We ran GW (G0W0 from HSE06) on LiAs3O8 (C2/m) and found that its calculated minimum direct band gap is 4.631 eV.
Experiment gives unstrained ZnS (phase not stated) a hole mass of 0.58 m_e. Experiment gives unstrained ZnS (zincblende, F-43m) a band gap of 3.68 eV (300 K). We ran HSE06 hybrid DFT on 15R-ZnS (R3m) (-0.75% uniaxial strain along [0001]) and found that its calculated minimum direct band gap is 3.381 eV, its m_h* (harmonic average over directions) is 0.439 m₀, its ΔE vs. the undeformed cell is 0.476 meV per atom and its σ_uniaxial (tensile > 0) is -1.070 GPa.
When B2PAs (P3m1) (+2.4% biaxial strain in the (0001) plane, other dimensions held) is calculated with GW (G0W0 from PBE), the calculated minimum direct band gap is 2.768 eV.
We ran DFT (PBEsol) on Ba4Zr3TiO12 (P4/mmm) (at 8 GPa) and found that its calculated minimum direct band gap is 2.058 eV.
We ran mBJ on Al5As3Se3 (Pmm2) (at 1 GPa) and found that its calculated minimum direct band gap is 1.914 eV.
When BaScCuSe3 (Cmcm) is calculated with HSE06 hybrid DFT, the calculated minimum direct band gap is 1.777 eV.
We ran TM on SrCaPb2Te4 (Imma) and found that its calculated minimum direct band gap is 2.011 eV.
We ran DFT (PBEsol) on Cd3HgS2Se2 (R3m) (+0.8% biaxial strain in the (11-20) plane) (remark: doubtful: the gap is so narrow that the bands may be crossed or inverted) and found that its calculated minimum direct band gap is 0.097 eV.